{"formula": "Zn2SnSiBiAs3", "sg": "P1", "xc": "DFT-HSE06", "average electron effective mass [m_e]": 0.05}
{"formula": "MgIn2Se2Te2", "sg": "C2", "xc": "DFT (LDA)", "average electron effective mass [m_e]": 0.13}
{"formula": "TaIrSn", "sg": "F-43m", "xc": "DFT-r2SCAN", "average electron effective mass [m_e]": 0.29}
{"formula": "RbCdSbCl6", "sg": "P312", "xc": "optB88-vdW", "remark": "doubtful", "average electron effective mass [m_e]": 1.15}
{"formula": "In2S2Se", "sg": "Immm", "xc": "mTASK", "average electron effective mass [m_e]": 0.92}
{"formula": "LiAuAl2S4", "sg": "I-4", "xc": "vdW-DF-cx", "average electron effective mass [m_e]": 0.24}
{"formula": "Mg3CdO4", "sg": "R-3m", "xc": "WC", "average electron effective mass [m_e]": 0.34}
{"formula": "CsBaCl3", "sg": "P4/mbm", "xc": "PBEsol+D3", "average electron effective mass [m_e]": 0.42}
{"formula": "LiYAuTl", "sg": "F-43m", "xc": "TASK", "remark": "doubtful: the gap is so narrow that the bands may be inverted", "average electron effective mass [m_e]": 0.46}
{"formula": "YRhTe", "sg": "F-43m", "xc": "SCAN+rVV10", "average electron effective mass [m_e]": 0.09}
{"formula": "Y2BiSbO8", "sg": "Cmmm", "xc": "DFT (LDA)", "average electron effective mass [m_e]": 0.30}
{"formula": "Ba2InAsO6", "sg": "Fm-3m", "xc": "DFT-r2SCAN", "average electron effective mass [m_e]": 0.16}
{"formula": "Cs2PdH6", "sg": "Fm-3m", "xc": "DFT-PBEsol", "average electron effective mass [m_e]": 1.02}
{"formula": "NaCdSb", "sg": "P4/nmm", "xc": "r2SCAN+rVV10", "average electron effective mass [m_e]": 0.20}
{"formula": "TiOsAl2", "sg": "F-43m", "xc": "BEEF-vdW", "average electron effective mass [m_e]": 0.36}
{"formula": "Mg2CdZn2O5", "sg": "R3m", "xc": "DFT (LDA)", "average electron effective mass [m_e]": 0.20}
{"formula": "strontium hexafluorozirconate (SrZrF6)", "sg": "Fm-3m", "xc": "HLE17", "remark": "doubtful", "average electron effective mass [m_e]": 6.75}
{"formula": "gallium vanadate (GaVO4)", "sg": "I41/a", "xc": "DFT-HSE06", "remark": "doubtful: it relaxed to a cell whose proportions differ from the given one's by over 8%", "average electron effective mass [m_e]": 1.85}
{"formula": "Cd3BeSeTe3", "sg": "Pmm2", "xc": "DFT-r2SCAN", "average electron effective mass [m_e]": 0.13}
{"formula": "InGaAl6N8", "sg": "P3m1", "xc": "DFT-r2SCAN", "average electron effective mass [m_e]": 0.43}
{"formula": "BaNbSbO6", "sg": "Cm", "xc": "DFT-PBEsol", "average electron effective mass [m_e]": 0.74}
{"formula": "CsVCl6", "sg": "F-43m", "xc": "DFT-r2SCAN", "remark": "doubtful", "average electron effective mass [m_e]": 2.77}
{"formula": "Sc2In3Ga3N8", "sg": "P3m1", "xc": "mBJ", "average electron effective mass [m_e]": 0.31}
{"formula": "MgCdGe2P3As", "sg": "P1", "xc": "DFT (LDA)", "average electron effective mass [m_e]": 0.08}
{"formula": "RbGaGeBr2Cl4", "sg": "C2", "xc": "DFT-r2SCAN", "average electron effective mass [m_e]": 1.05}
{"formula": "Li3TaSe4", "sg": "P-43m", "xc": "PBEsol+SOC", "remark": "doubtful", "average electron effective mass [m_e]": 1.71}
{"formula": "NaIn2BiI6", "sg": "R3", "xc": "DFT-PBEsol", "average electron effective mass [m_e]": 0.82}
{"formula": "KLaTi2O6", "sg": "Imm2", "xc": "DFT-PBEsol", "average electron effective mass [m_e]": 0.86}
{"formula": "Na2AgP", "sg": "Cmcm", "xc": "rev-vdW-DF2", "remark": "doubtful", "average electron effective mass [m_e]": 0.26}
{"formula": "ScGaAu2O6", "sg": "P2/m", "xc": "DFT-PBEsol", "remark": "doubtful", "average electron effective mass [m_e]": 0.46}
{"formula": "Hf2TiSe4S2", "sg": "P-1", "xc": "optB88-vdW", "remark": "doubtful: the gap is so narrow that the bands may be inverted", "average electron effective mass [m_e]": 0.57}
{"formula": "Cd2HgZnTe4", "sg": "R3m", "xc": "DFT (LDA)", "average electron effective mass [m_e]": 0.03}